rev-vdW-DF2 gives a 5-atom Ta cluster on bare Si(100), with buckled dimers (p(2×2)) (lowest form found, unreacted with the surface) (remark: the same calculation in r2SCAN+rVV10 missed its lab check; an atom lies within the surface; a larger cell may hold a lower, longer shape; rests on an intact structure that is metastable against reacting with the surface; a cluster reacted with the surface in this method; the flat form isn't level) an energy per atom relative to the bulk metal of 1.16 eV, a binding energy per atom against free atoms (positive if bound) of 7.10 eV and an energy to split into adsorbed clusters of 3 and 2 atoms of 2.06 eV.